With DFT-HSE06, we obtain for a Ru substitutional on Zr in monoclinic ZrO2 (charge -3, spin 1/2, about C1 symmetry, nucleus: Zr with 7 O at 2.01 to 2.30 Å and 1 Ru at 2.79 Å, 2.79 Å from the atom with the most spin) (remark: not checked against measurements; this charge is never the stable one) a ⁹¹Zr quadrupole coupling constant CQ of -19.0 MHz and a η_EFG of 0.69.